MgPNS₂ (P2₁/c, No. 14) was studied in r²SCAN+rVV10, where its crystallographic density Dx equals 2.40 g cm⁻³, its decomposition energy ΔEd (compound minus competing phases) equals 120 meV atom⁻¹ and its crystal binding energy relative to isolated atoms equals 4.12 eV/atom.

Within r2SCAN, V₂Mn₃Ge (Immm, No. 71) is found to have a crystallographic density Dx of 6.86 g cm⁻³, a decomposition energy ΔEd (compound minus competing phases) of 14 meV atom⁻¹, a crystal binding energy relative to isolated atoms of 4.09 eV/atom and a Fermi-level density of states of 0.30 per eV per atom.

Within r2SCAN, NiNb2N4 (P-1) is found to have a crystallographic density Dx of 5.94 g cm⁻³, a decomposition energy ΔEd (compound minus competing phases) of 86 meV atom⁻¹, a crystal binding energy relative to isolated atoms of 5.97 eV/atom and a Fermi-level density of states of 0.19 per eV per atom.

Sn₂GeAs₄ (P4̄2m, No. 111) was studied in r²SCAN+rVV10, where its crystallographic density Dx equals 5.54 g cm⁻³, its decomposition energy ΔEd (compound minus competing phases) equals 41 meV atom⁻¹ and its crystal binding energy relative to isolated atoms equals 3.36 eV/atom.

Within r²SCAN+U, Ca₃Co₂O₅ (Pmn2₁, No. 31) is found to have a crystallographic density Dx of 4.05 g cm⁻³ and a decomposition energy ΔEd (compound minus competing phases) of 16 meV atom⁻¹.

Within r2SCAN, LuCoC (P4₂/mmc, No. 131) is found to have a crystallographic density Dx of 9.55 g cm⁻³, a decomposition energy ΔEd (compound minus competing phases) of -31 meV atom⁻¹ and a Fermi-level density of states of 0.34 per eV per atom.

Y₂Fe₃Ru (R3̄m, No. 166) was studied in r2SCAN, where its crystallographic density Dx equals 7.23 g cm⁻³, its decomposition energy ΔEd (compound minus competing phases) equals 45 meV atom⁻¹, its crystal binding energy relative to isolated atoms equals 4.87 eV/atom and its Fermi-level density of states equals 0.78 per eV per atom.

Within r2SCAN, Fe9Be9AlSi8 (I4mm) is found to have a crystallographic density Dx of 5.34 g cm⁻³, a decomposition energy ΔEd (compound minus competing phases) of 45 meV atom⁻¹, a crystal binding energy relative to isolated atoms of 4.56 eV/atom and a Fermi-level density of states of 0.21 per eV per atom.

Within r²SCAN+rVV10, NaIrSi (P4/nmm, No. 129) is found to have a crystallographic density Dx of 7.19 g cm⁻³, a decomposition energy ΔEd (compound minus competing phases) of 12 meV atom⁻¹, a crystal binding energy relative to isolated atoms of 5.03 eV/atom and a Fermi-level density of states of 0.18 per eV per atom.

Within r2SCAN, W₂MoN₅ (Cm, No. 8) is found to have a crystallographic density Dx of 10.77 g cm⁻³, a crystal binding energy relative to isolated atoms of 6.19 eV/atom and a Fermi-level density of states of 0.01 per eV per atom.

Th₂SbN (P4/nmm, No. 129) was studied in r2SCAN, where its crystallographic density Dx equals 10.03 g cm⁻³, its decomposition energy ΔEd (compound minus competing phases) equals 73 meV atom⁻¹, its crystal binding energy relative to isolated atoms equals 6.16 eV/atom and its Fermi-level density of states equals 0.51 per eV per atom.

Within r²SCAN+rVV10, MgSb₅ (C2/m, No. 12) is found to have a crystallographic density Dx of 5.99 g cm⁻³, a decomposition energy ΔEd (compound minus competing phases) of 170 meV atom⁻¹, a crystal binding energy relative to isolated atoms of 2.60 eV/atom and a Fermi-level density of states of 0.39 per eV per atom.

Cu8Bi (Pmma) was studied in r2SCAN, where its crystallographic density Dx equals 9.41 g cm⁻³, its decomposition energy ΔEd (compound minus competing phases) equals 29 meV atom⁻¹, its crystal binding energy relative to isolated atoms equals 3.69 eV/atom and its Fermi-level density of states equals 0.30 per eV per atom.

BPF6 (P3) was studied in r²SCAN+rVV10, where its crystallographic density Dx equals 2.31 g cm⁻³, its decomposition energy ΔEd (compound minus competing phases) equals 25 meV atom⁻¹ and its crystal binding energy relative to isolated atoms equals 4.65 eV/atom.

MnRuAs (Pnma) was studied in r2SCAN, where its crystallographic density Dx equals 8.52 g cm⁻³, its crystal binding energy relative to isolated atoms equals 4.50 eV/atom and its Fermi-level density of states equals 0.12 per eV per atom.

Ti₈VMo₃Al₄ (Pmm2, No. 25) was studied in r2SCAN, where its crystallographic density Dx equals 5.40 g cm⁻³, its decomposition energy ΔEd (compound minus competing phases) equals -5 meV atom⁻¹, its crystal binding energy relative to isolated atoms equals 4.93 eV/atom and its Fermi-level density of states equals 0.73 per eV per atom.